Computed values

| crystal | symmetry | system | functional | result |
|---|---|---|---|---|
| AuInSb | P3m1 | 121Sb Mössbauer parameters | r2SCAN+rVV10 | isomer shift at Sb nuclei (InSb standard) -1.81 mm/s; quadrupole coupling eQV_zz at the Sb site -0.15 mm/s |
| SrBi4Cu3O12 | Im-3 | - | r2SCAN meta-GGA | K0 147 GPa |
| BaPd₄SbAs₂ | P4/mmm | - | r2SCAN meta-GGA | ρλ figure of merit along the worst transport axis 22.4 ×10⁻¹⁶ Ω m² |
| Sc₄GeAs₂Se | P2/m | - | r2SCAN meta-GGA | germanium electric field gradient (Vzz) 2.01 ×10²¹ V/m²; EFG asymmetry parameter η at the Ge site 0.75; Ge quadrupolar coupling magnitude 9.52 MHz; position of the highest-frequency peak in the germanium NQR spectrum 1.51 MHz; selenium electric field gradient (Vzz) -1.94 ×10²¹ V/m²; EFG asymmetry parameter η at the Se site 0.04 |